When a substitutional platinum impurity at the gallium site in zinc blende gallium monophosphide (total magnetic moment 1 μB for q = -2 and 0 μB for q = -3) is calculated with DFT-r2SCAN (remark: this method missed its lab check), the ε(-2/-3) − Ev is 1.76 eV and the Ec − ε(-2/-3) is 0.09 eV.
When the complex formed by a missing silicon atom and a substitutional scandium impurity at the silicon site in 4H-carborundum (both on k sites of Si, spin moment 1 μB in charge state 0 and 2 μB in charge state -1) is calculated with HISS (remark: the same atoms are lower as another defect; the spin is unsure; may be a broken-symmetry spin state; this method missed its lab check), the ε(0/-1) − Ev is 1.48 eV and the Ec − ε(0/-1) is 2.20 eV.
We ran DFT-HSE06 on Mn on Al's site in rhombohedral LaAlO3 (R-3c) (in its lowest form at each charge) (remark: not checked against measurements) and found that its ε(+1/0) − Ev is 2.59 eV.
We ran DD-r²SCAN on the complex formed by a substitutional magnesium impurity at the hafnium site and a substitutional indium impurity at the hafnium site in monoclinic hafnium(IV) oxide (P21/c, No. 14) (lowest formation energy configuration for each q) (remark: the pair may not be bound; its two charges lie on unlike sites or axes; not checked against measurements) and found that its ε(-1/-3) − Ev is 2.12 eV, its pressure coefficient of the (-1/-3) charge transition level with respect to the valence band edge is 14 meV/GPa and its pressure derivative of the (-1/-3) level depth below the conduction-band minimum is -6 meV/GPa.
When Ti interstitial in a-LaAlO3 (lowest-energy site per supercell, averaged over supercells) is calculated with DD-PBE0 on r²SCAN geometries (remark: not checked against measurements; a learned potential made the glass), the ε(+4/+3) − Ev is 3.52 eV and the ε(+3/+2) − Ev is 4.80 eV.
We ran DD-r²SCAN on the complex formed by a substitutional phosphorus impurity at the silicon site and a substitutional phosphorus impurity at the silicon site in low quartz (silicon(IV) oxide) (μ_tot(q = -1) = 1 μB, μ_tot(q = -2) = 0 μB, q = -1 in a metastable atomic configuration) (remark: one charge is never the lowest (negative U)) and found that its ε(-1/-2) − Ev is 7.41 eV and its Ec − ε(-1/-2) is 3.17 eV.
When interstitial P in Al4Sb3As (P-43m) (an ordered alloy) is calculated with DFT-HSE06 (remark: a lower state may be missing; spin-orbit coupling matters here, and is left out; this method missed its lab check), the ε(+1/-1) − Ev is 0.59 eV and the Ec − ε(+1/-1) is 0.84 eV.
When Co interstitial in a-In2O3 (lowest-energy site per supercell, averaged over supercells) is calculated with DD-PBE0 on r²SCAN geometries (remark: not checked against measurements; a learned potential made the glass; charge or spin leaves the guest in some cells; an electronic state is unsure; a charge between them is left out, as it didn't stay on the guest), the ε(+3/-1) − Ev is 2.49 eV.
We ran DD-r²SCAN on the complex formed by a substitutional lanthanum impurity at the zirconium site and a substitutional chlorine impurity at the oxygen site in baddeleyite (zirconium(IV) oxide) (lowest formation energy configuration for each q) (remark: its two charges lie on unlike sites or axes; not checked against measurements) and found that its ε(+2/0) − Ev is 0.98 eV, its pressure coefficient of the (+2/0) charge transition level with respect to the valence band edge is -17 meV/GPa and its pressure derivative of the (+2/0) level depth below the conduction-band minimum is 19 meV/GPa.
When a substitutional manganese impurity at the titanium site in anatase titanium(IV) oxide (I41/amd, No. 141) (total magnetic moment 2 μB for q = +1 and 3 μB for q = 0) is calculated with DD-r²SCAN (remark: the same atoms are lower as another defect; the spin is unsure; may be a broken-symmetry spin state; the host itself traps this carrier about as well), the ε(+1/0) − Ev is 0.91 eV and the Ec − ε(+1/0) is 3.06 eV.
We ran DFT-r2SCAN on one excess Fe atom in hydrogenated a-SiN at 20 at.% H (lowest-energy site per supercell, averaged over supercells) (remark: not checked against measurements; the glass is a bond-switching model; the guest binds to a flaw of the glass in some cells) and found that its ε(+2/0) − Ev is 1.31 eV and its ε(0/-1) − Ev is 2.59 eV.
When a substitutional rhodium impurity at the cadmium site in hexagonal cadmium(II) selenide is calculated with DFT-HSE06 (remark: spin-orbit coupling matters here, and is left out; less sure for a partly filled d or f shell), the ε(+1/0) − Ev is 0.22 eV and the Ec − ε(+1/0) is 1.37 eV.